Computed values

According to r²SCAN, ZrTi3In3 (space group P63/m) has a worst-axis ρ0λ of 41.2 ×10⁻¹⁶ Ω m² and a current spin polarization of 0.0 %. According to r²SCAN, La2CoCu3Ge4 (space group P-4m2) has a worst-axis ρ0λ of 27.0 ×10⁻¹⁶ Ω m².